Simulation summary

r2SCAN+rVV10 shifted to the HSE06 gap run on C2H8Cl2MnN4O2 (Iba2, No. 45) finished: photon energy at which the direct absorption coefficient reaches 1 μm⁻¹ = 5.73 eV, calculated absorption edge offset above E_g = 0.06 eV, photon energy at which the direct absorption coefficient reaches 10 μm⁻¹ = 7.37 eV, α_direct at λ = 589 nm = 0.00 per μm, theoretical maximum power conversion efficiency of a 0.5 μm thick solar cell from direct absorption = 0.0 %